Simulation summary

TiCo in Pnma, (010) surface, 12.2 Å film / r²SCAN / average distance from each atom to its closest neighbor: 2.360 Å / separation of the film's two opposite outermost atomic planes: 10.17 Å / separation of the closest pair of atoms: 2.312 Å
LaAu₂ intermetallic, (110) film, about 8 Å thick, with copper in place of the outermost gold / PBEsol / average distance from each atom to its closest neighbor: 2.722 Å / z_max − z_min of the atomic positions: 6.400 Å / nearest-neighbor distance between a substituted site and the rest of the film: 2.533 Å
TaIrRh in P63/mmc, (10-10) surface, 11.4 Å film / r²SCAN / average distance from each atom to its closest neighbor: 2.531 Å / separation of the film's two opposite outermost atomic planes: 9.944 Å / separation of the closest pair of atoms: 2.373 Å
YbAu2 in I4/mmm, (110) surface, 12.9 Å film / r²SCAN (remark: doubtful) / average distance from each atom to its closest neighbor: 2.979 Å / separation of the closest pair of atoms: 2.947 Å